First-principles data

According to SevenNet-0 (machine-learned potential), a neutral N vacancy (next to 1 Hf, 3 Ti and 2 Zr) in HfZr2Ti3N6 in P1 (36-atom cell, from the pure elements) has a formation energy of 2.98 eV.
According to PBE, the neutral point defect Cd_Te (next to 3 Cd and 1 Zn) in ordered Cd₀.₅Zn₀.₅Te in R3m (28-atom cell, chemical potentials of the pure elements) has a formation energy of 2.87 eV.
According to PBEsol, the neutral point defect v_C in hexagonal WC (supercell of 36 atoms, under carbon-rich conditions) has a formation energy of 2.82 eV.
According to PBE, a neutral Sr vacancy in cubic perovskite SrCrO3 in Pm-3m (40-atom cell, from the pure elements) has a formation energy of 6.40 eV.
According to WC, the neutral point defect Sb_As in In₃PAsSb in Cm (36-atom cell, chemical potentials of the pure elements) (remark: doubtful: it includes the strain energy of another functional's geometry) has a formation energy of 0.45 eV.
At the rev-vdW-DF2 level, the neutral point defect v_Cl (next to 1 Cd and 2 Zn) in ordered Zn₀.₇₅Cd₀.₂₅Cl₂ in R3̄m (24-atom cell, chemical potentials of the pure elements) shows a formation energy of 3.25 eV.
At the WC level, the neutral point defect Nᵢ in Ni₃CoSi₈ in Cmmm (24-atom cell, chemical potentials of the pure elements) (remark: doubtful: it includes the strain energy of another functional's geometry) shows a formation energy of 1.61 eV.
According to SevenNet-l3i5 (machine-learned potential), the neutral point defect Ru_Ir in IrRuO₄ in Cmmm (-1.5% biaxial strain in the (100) plane ({110} in the parent tetragonal cell), 24-atom supercell, referenced to the pure elements) has a formation energy of -0.60 eV.
At the rSCAN level, the neutral point defect Geᵢ in BeGeAsP in Pm (32-atom cell, chemical potentials of the pure elements) (remark: doubtful: it includes the strain energy of another functional's geometry) shows a formation energy of 3.39 eV.
According to LAK, the neutral point defect Brᵢ in K₃Cl₂Br in P6̄m2 (24-atom cell, chemical potentials of the pure elements) (remark: doubtful: it includes the strain energy of another functional's geometry) has a formation energy of 0.83 eV.
According to SevenNet-0 (machine-learned potential), the neutral point defect W_Ta in WTaS₄ in P6̄m2 (24-atom cell, chemical potentials of the pure elements) (remark: doubtful: it includes the strain energy of another functional's geometry) has a formation energy of 0.37 eV.
According to PBEsol, the neutral point defect Oᵢ in Ga₃PO₇ in R3m (33-atom cell, chemical potentials of the pure elements) has a formation energy of 2.09 eV.
At the LDA level, the neutral point defect Li_In in chalcopyrite InLiTe₂ (32-atom cell, chemical potentials of the pure elements) (remark: doubtful: it includes the strain energy of another functional's geometry) shows a formation energy of 1.38 eV.
According to PBEsol, a neutral Li interstitial in cubic BAs in F-43m (54-atom cell, B-rich) (remark: doubtful: it includes the strain energy of another functional's geometry) has a formation energy of 1.37 eV.
At the PBEsol level, the neutral point defect v_Sc (site 1 of 2) in ordered ScGa₀.₅Al₀.₅O₃ in R3 (40-atom cell, chemical potentials of the pure elements) shows a formation energy of 12.93 eV.
According to vdW-DF2, the neutral point defect v_Pt (next to 5 Mo and 7 Pt) in Pt₆Mo₂W in C2/m (27-atom cell, chemical potentials of the pure elements) (remark: doubtful: it includes the strain energy of another functional's geometry) has a formation energy of 0.42 eV.
At the PBEsol level, the neutral point defect v_O (site 2 of 3) in ordered Ba₀.₅Sr₀.₅TaO₃ in P4/mmm (30-atom cell, chemical potentials of the pure elements) shows a formation energy of 6.41 eV.
According to PBE, the neutral point defect Rh_Cu in Al₂CuRh in P4/mmm (32-atom cell, chemical potentials of the pure elements) has a formation energy of -1.72 eV.
At the PBEsol level, the neutral point defect Ga_Sc in GaSc₂N₃ in Immm (30-atom cell, chemical potentials of the pure elements) (remark: doubtful: it includes the strain energy of another functional's geometry) shows a formation energy of 4.07 eV.
At the MACE-MPA-0 (machine-learned potential) level, the neutral point defect v_Ga in ordered Ga₀.₂Al₀.₈Sb in R3m (40-atom cell, chemical potentials of the pure elements) shows a formation energy of 1.56 eV.
According to PET-OMat-S (machine-learned potential), the neutral point defect Cr_V in CrV₄Ta in F4̄3m (24-atom cell, chemical potentials of the pure elements) has a formation energy of -0.11 eV.
At the PET-OMat-S (machine-learned potential) level, the neutral point defect Si_Ir in IrTiSi in Pnma (24-atom cell, chemical potentials of the pure elements) shows a formation energy of 1.89 eV.
At the r2SCAN+D3(BJ) level, the neutral point defect v_N (site 2 of 3) in AlB₅N₃P₃ in Cm (36-atom cell, chemical potentials of the pure elements) (remark: doubtful: it includes the strain energy of another functional's geometry) shows a formation energy of 3.97 eV.
At the r2SCAN level, the neutral point defect Siᵢ in α-ThSi2-type LaSi₂ (supercell of 30 atoms, under lanthanum-rich conditions) shows a formation energy of 4.28 eV.